Simulation summary

- Co6AgCu (space group C2/m): r2SCAN meta-GGA theoretical band gap 0.00 eV
- Ru5CoNi2 (space group I4/mmm), at 16 GPa: GGA-PBEsol magnetic moment 0.21 μB per atom
- tetragonal TaMoCo6 (space group I4mm): GAM reflectance at 589 nm 67.83 %, refractive index at 589 nm 3.991, extinction coefficient at 589 nm 4.971, refractive index at 193 nm 0.910, extinction coefficient at 193 nm 2.444
- trigonal TiNb2S2Se4 (space group P3m1): HSE06+D3(BJ) theoretical band gap 0.00 eV
- PdAl2 (space group Fm-3m), -1.5% biaxial strain in the (110) plane, other dimensions held: optB88-vdW density of states within about 0.2 eV of the Fermi level 0.380 states/eV per atom, mean Fermi velocity 10.58 10⁵ m/s
- orthorhombic Ba2SrZr3O9 (space group Cmm2): vdW-DF-C09 (remark: doubtful) formation energy -3.64 eV per atom
- Sb2InSn (space group P4/mmm): r2SCAN-L volume 28.7 Å³ per atom
- hexagonal Cu6ZnGa (space group P-6m2): SOGGA11 formation energy -0.07 eV per atom
- GdAlH6 (space group R-3m): GGA-PBEsol hole mass (harmonic mean over directions) 0.319 m_e, largest spin moment on one atom 6.765 μB
- Ru4IrPdGe2 (space group P-4m2): r2SCAN meta-GGA density of states within about 0.2 eV of the Fermi level 0.529 states/eV per atom
- tetragonal Fe5Co4Mn (space group P4/mmm): MACE-MPA-0 (machine-learned potential) (remark: without LO-TO splitting) highest zone-center phonon 253 cm⁻¹
- La2Pd2Cu (space group C2/m): GGA-PBEsol formation energy -0.59 eV per atom
- hexagonal LaAuPb (space group P63mc), +1.5% shear strain between [1-100] and [0001]: r2SCAN meta-GGA (remark: without LO-TO splitting) highest zone-center phonon 138 cm⁻¹
- Sc3C2 (space group P-3m1): HSEsol+SOC volume 16.4 Å³ per atom
- tetragonal Re4Fe2PtCo3 (space group P4mm): PET-OMat-S (machine-learned potential) lowest optical phonon at the zone centre (negative if imaginary) 65.94 cm⁻¹
- BaLaFe2O5 (space group P4/mmm): GGA-PBEsol volume 12.7 Å³ per atom
- trigonal In2Sb4N3P3 (space group P3m1), on the lattice of Ga2Sb4N3P3: HSE06 hybrid DFT density of states within about 0.4 eV of the Fermi level 0.311 states/eV per atom
- tetragonal ZrMn2Al5 (space group I4/mmm): PET-OMat-S (machine-learned potential) shear modulus (Hill average) 74.54 GPa, Young's modulus (Hill average) 182.5 GPa, highest zone-centre vibration of the computed cell 350.9 cm⁻¹, Poisson's ratio (Hill average) 0.224, longitudinal speed of sound in a polycrystal 6.788 km/s, transverse speed of sound in a polycrystal 4.047 km/s
- cubic TiFe4In (space group F-43m): PBEsol+DMFT largest lasting moment of a d shell in the paramagnet 1.290 μB, largest instantaneous moment of a d shell 2.147 μB, mass enhancement of the quasiparticles 3.028
- Ca3Ga4Si2 (space group C2/m), +2% uniaxial strain along [100]: PET-MAD-S 1.6 (machine-learned potential) energy relative to the unstrained cell 1.918 meV/atom, uniaxial stress, positive in tension 1.368 GPa
- monoclinic TiRuNiSi3 (space group Pm): GGA-PBEsol density of states within about 0.4 eV of the Fermi level 0.445 states/eV per atom
- trigonal MgCd3Zn2Se6 (space group P3m1): PET-OMAD-S+D3(BJ) (machine-learned potential) elastic constant C44 12.72 GPa, Poisson's ratio (Hill average) 0.379, longitudinal speed of sound in a polycrystal 3.812 km/s, transverse speed of sound in a polycrystal 1.683 km/s, elastic Debye temperature 193.4 K
- trigonal ordered HfS1.2Te0.8 (space group P3m1): r2SCAN+rVV10 density of states within about 0.4 eV of the Fermi level 0.210 states/eV per atom
- monoclinic Ni8AgAu (space group P2/m): r2SCAN meta-GGA volume 12.1 Å³ per atom
- BaRuPF (space group P4/nmm), +1% uniaxial strain along [100]: GGA-PBEsol density of states within about 0.2 eV of the Fermi level 0.303 states/eV per atom, energy relative to the unstrained cell 0.745 meV/atom, uniaxial stress, positive in tension 1.180 GPa
- CaCuAsF (space group P4/nmm), +0.5% uniaxial strain along [100]: HSE06 hybrid DFT theoretical band gap 0.00 eV
- tetragonal Lu5Ru4In (space group P4/mmm): PET-OMat-S (machine-learned potential) elastic constant C44 41.31 GPa, Poisson's ratio (Hill average) 0.296, longitudinal speed of sound in a polycrystal 3.751 km/s, transverse speed of sound in a polycrystal 2.020 km/s, elastic Debye temperature 248.0 K
- SiSe2 (space group P-3m1), -2% uniaxial strain along [11-20]: rev-vdW-DF2 energy relative to the unstrained cell 4.251 meV/atom, uniaxial stress, positive in tension -3.154 GPa
- tetragonal HfTiAu2Cu2In2 (space group I-4): BEEF-vdW density of states within about 0.4 eV of the Fermi level 0.765 states/eV per atom
- tetragonal WIr4Ag3 (space group I4/mmm): optB88-vdW (remark: doubtful: it includes the strain energy of another functional's geometry) formation energy 0.30 eV per atom
- Sc2RuAlO6 (space group R-3): MACE-MPA-0 (machine-learned potential) bulk modulus 160 GPa
- Y3GeC (space group Pm-3m), on the lattice of Y3SnC: DFT-LDA density of states within about 0.2 eV of the Fermi level 0.463 states/eV per atom